DFT results

Calculations on KNaBi2O6 [R3] with PBE0 yield a theoretical minimum direct energy gap of 3.114 eV.
Calculations on a 2D sheet of As$_2$S$_3$ (uniaxial strain of +2% in the sheet plane, transverse to the shortest primitive vector, no Poisson relaxation) with HSE06@PBE yield an electron affinity χ of 3.04 eV.
With PBEsol, we obtain for orthorhombic Ni$_9$PtFeMn [Amm2] a unit-cell parameter a of 3.526 angstrom, a b-axis lattice constant of 5.007 angstrom, a unit-cell parameter c of 15.03 angstrom, a ρ of 10.44 g/cm^3, a mean distance to the closest neighbouring atom of 2.456 angstrom and a shortest Pt nearest-neighbour distance of 2.503 angstrom.
With PET-OMat-S (machine-learned potential), we obtain for rhombohedral RhMo [R$\bar{3}$m] a ΔH$_f$ of -0.04 eV atom⁻¹.